Simulation summary

Q: What does PBE give for rhombohedral W2MoN3 (R32, #155) (R32-type order, 42% pairs of dissimilar atoms)?
A: The mean density of states in a window of roughly ±0.4 eV centred on EF is 0.532 states/eV per atom.

Task: estimate the PBEsol result for PtBiSb (R3) (-1% biaxial strain in the (0001) plane).
Answer: mean density of states in a window of roughly ±0.4 eV centred on EF 0.268 states/eV per atom, strain-induced change in total energy 1.968 meV/atom and average in-plane stress (σxx + σyy)/2 (tensile > 0) -1.467 GPa